When K6Li16Au7 (Fm-3m) is calculated with r2SCAN, the net magnetic moment μ is 0.00 μB per atom.
When Mo5P6 (P-6m2) is calculated with r2SCAN, the net magnetic moment μ is 0.00 μB per atom.